Computed values

Ba6Au2TlI3 (C2/m, No. 12) | r²SCAN+rVV10 | EFG V_zz (Au) -5.90 ×10²¹ V/m² | Au-site field-gradient asymmetry parameter 0.72 | Au quadrupolar coupling constant C_Q (absolute value) 78.1 MHz | highest-frequency Au NQR line 42.3 MHz
HoIrGe (Pnma, No. 62) | DFT (r2SCAN) | EFG V_zz (Ir) 14.0 ×10²¹ V/m² | Ir-site field-gradient asymmetry parameter 0.92 | Ir quadrupolar coupling constant C_Q (absolute value) 275 MHz | highest-frequency Ir NQR line 156 MHz
BaSrPt (C2/m, No. 12) | r²SCAN+rVV10 | EFG V_zz (Pt) -1.05 ×10²¹ V/m² | Pt-site field-gradient asymmetry parameter 0.04
Ba2CaZn2 (P4/mbm, No. 127) | DFT (r2SCAN) | EFG V_zz (Ba) -1.13 ×10²¹ V/m² | Ba-site field-gradient asymmetry parameter 0.77 | Ba quadrupolar coupling constant C_Q (absolute value) 6.44 MHz | highest-frequency Ba NQR line 3.53 MHz | EFG V_zz (Ca) 1.75 ×10²¹ V/m² | Ca-site field-gradient asymmetry parameter 0.00
Ca3Au2Si3 (Cmcm, No. 63) | DFT (r2SCAN) | EFG V_zz (Au) 50.8 ×10²¹ V/m² | Au-site field-gradient asymmetry parameter 0.09 | Au quadrupolar coupling constant C_Q (absolute value) 672 MHz | highest-frequency Au NQR line 336 MHz
RhPtAl2 (P4/mmm, No. 123) | DFT (r2SCAN) | EFG V_zz (Pt) -10.1 ×10²¹ V/m² | Pt-site field-gradient asymmetry parameter 0.00 | EFG V_zz (Rh) -0.54 ×10²¹ V/m²
IrIn4S (Imma, No. 74) | DFT (r2SCAN) | EFG V_zz (Ir) -13.3 ×10²¹ V/m² | Ir-site field-gradient asymmetry parameter 0.98 | Ir quadrupolar coupling constant C_Q (absolute value) 262 MHz | highest-frequency Ir NQR line 150 MHz
La2PtAl6 (P-3m1, No. 164) | DFT (r2SCAN) | EFG V_zz (Pt) -3.45 ×10²¹ V/m² | Pt-site field-gradient asymmetry parameter 0.00
Mg6PtGa2 (P-62m, No. 189) | DFT (r2SCAN) | EFG V_zz (Pt) 8.86 ×10²¹ V/m² | Pt-site field-gradient asymmetry parameter 0.00
SrAu2Zn (R-3m, No. 166) | DFT (r2SCAN) | EFG V_zz (Au) 20.7 ×10²¹ V/m² | Au-site field-gradient asymmetry parameter 0.00
Ba3Au2Zn (P4/mmm, No. 123) | DFT (r2SCAN) | EFG V_zz (Au) -4.05 ×10²¹ V/m² | Au-site field-gradient asymmetry parameter 0.00 | Au quadrupolar coupling constant C_Q (absolute value) 53.6 MHz | highest-frequency Au NQR line 26.8 MHz
Y2Au3Ga6 (P-62m, No. 189) | DFT (r2SCAN) | EFG V_zz (Au) 7.03 ×10²¹ V/m² | Au-site field-gradient asymmetry parameter 0.65 | Au quadrupolar coupling constant C_Q (absolute value) 93.0 MHz | highest-frequency Au NQR line 49.7 MHz